## gaseous ReO3⁺, singlet, cation of: rhenium trioxide
ωB97X-D3(BJ) results
Re(center)–O(ligand) distance: 1.667 angstrom
O-Re-O bond angle (min.): 106 °
largest O–Re–O bond angle: 107 °

## interstitial-type H defect near the boundary of non-crystalline Al2O3 on non-crystalline InGaZnO4, distance to interface 1 = 0.8 Å, in a-InGaZnO4, CN(O) = 1 at q = +1, CN(Ga) = 1 and CN(Zn) = 1 at q = -1
r2SCAN results
remark: one site in one model; one charge is only metastable; the same calculation in HSE06 missed its lab check
thermodynamic charge-state transition energy (+1/-1) measured from the valence band top of amorphous InGaZnO4: 3.11 eV

## tetragonal (P4mm) BaTiO3(001) sandwiched between RuO2-terminated SrRuO3(001) electrodes under short-circuit conditions, 17 cation planes thick, ending in BaO, cubic perovskite SrRuO3 strained to fit the film, abrupt single-domain model, with Pb in place of all the outermost cations at its top interface, at the bottom electrode
TASK on r2SCAN+rVV10 geometries results
remark: the same calculation in r2SCAN+rVV10 missed its lab check; sensitive to spin; a band edge is near the Fermi level in r2SCAN+rVV10, so carriers may spill into the film; includes any change in the interface's bonding
ΔφBn on switching P from pointing toward the electrode to pointing away from it: 0.93 eV

## In-Ga-Zn oxide (amorphous, 2:1:3 metal atomic ratio), metal with a share of the trapped electrons at an O vacancy holding one H (charge -1; with two electrons trapped on metals)
HSE06 ΔSCF on r2SCAN geometries results
remark: not checked against measurements; a learned potential made the glass; without the cell's charged background, about 0.2 eV higher per unit of positive charge; some sites may ionize in a larger cell; some sites include a lasting rearrangement of the glass; most sites are probably less stable than at charge +1
In 3d XPS binding-energy shift from the element's average in the defect-free film (mean over 8 In-occupied sites): -0.23 eV
lower end of the range of In 3d binding-energy shifts ΔEb at 8 In sites (zero at the In mean of the film without defects): -0.52 eV
maximum ΔEB(In 3d) over 8 In-occupied sites, referenced to the mean for In in the defect-free film: 0.09 eV

## β-Si3N4 (0001) surface with NH2 and NH densities of 6.0 and 6.0 nm⁻², respectively, reaction N-H* + RuCp2 → N-Ru(C5H5)* + CpH (first ligand exchange), surface cell area 1.50 nm²
rev-vdW-DF2//r2SCAN+rVV10 results
remark: r2SCAN+rVV10 missed its lab check on barriers
surface reaction barrier from the adsorbed reactant, E_act: 2.55 eV
ΔETS with reactants at infinite separation as reference: 2.05 eV
reverse barrier from the adsorbed products: 0.57 eV
overall barrier height, largest energy difference between any state and a later, higher one, counting desorption: 3.07 eV

## e + CFCl → Cl + CF+ + 2e (dissociative ionization, gas phase)
CCSD(T)//ωB97X-D3(BJ) results
thermochemical threshold Eth(0 K): 12.44 eV

## splitting of chemisorbed CH3NH2 into adsorbed CH3NH and a hydrogen adatom on Si-terminated C54-type TiSi2(111)
RPBE//rev-vdW-DF2 results
remark: not checked against measurements
ΔEr (each adsorbed species calculated separately): -0.21 eV

## body-centered cubic Mo, Ru(Mo) center
PBEsol results
remark: a doubtful electronic state; this method missed its lab check
hydrostatic strain-induced shift in formation energy at ΔV/V = -1.5%: -49 meV
hydrostatic strain-induced shift in formation energy at ΔV/V = +1.5%: 47 meV
E_f(ε) − E_f(0) for biaxial strain ε = -2% in the (110) plane: -76 meV
E_f(ε) − E_f(0) for biaxial strain ε = +2% in the (110) plane: 62 meV
strain-induced shift in formation energy, uniaxial stress along [100], ε = -1%: -18 meV
strain-induced shift in formation energy, uniaxial stress along [100], ε = +1%: 13 meV